Calculated properties

Formula  Symmetry  Functional  Remark  Result
rhombohedral CsK3Ac4Cl16  R-3m, no. 166  r2SCAN  doubtful  hole eff. mass (directional harmonic avg.) 6.098 m0
monoclinic Au2Cu2Al3InTe8  C2, no. 5  LDA  -  hole eff. mass (directional harmonic avg.) 0.141 m0
Cs4Au4I7Br5  Cmm2  r2SCAN  -  hole eff. mass (directional harmonic avg.) 0.118 m0; ΔE_mix vs. I4/mmm CsAuBr3 and I4/mmm CsAuI3 1.958 meV atom⁻¹
monoclinic Ag4Hg2SeSI4  Cm, no. 8  mBJ  -  hole eff. mass (directional harmonic avg.) 3.637 m0
trigonal RbPtO6I  P312, no. 149  vdW-DF2  doubtful  hole eff. mass (directional harmonic avg.) 5.958 m0
Tl3InSc4O8  Pm  r2SCAN  -  hole eff. mass (directional harmonic avg.) 2.335 m0; ΔE_mix vs. Ima2 TlScO2 and Ima2 InScO2 -1.328 meV atom⁻¹
monoclinic MgMn2Cl6  C2/m, no. 12  r2SCAN+rVV10  not the ground state; doubtful  hole eff. mass (directional harmonic avg.) 2.700 m0
titanite-type CaAlSiO4F  -  r2SCAN  -  hole eff. mass (directional harmonic avg.) 2.844 m0; modulus of rigidity (Hill average) 82.75 GPa; Young's modulus (Voigt–Reuss–Hill average) 207.4 GPa; Poisson's ratio (Hill) 0.253; v_L (polycrystal) 8.537 km s⁻¹; aggregate shear-wave velocity V_S 4.907 km s⁻¹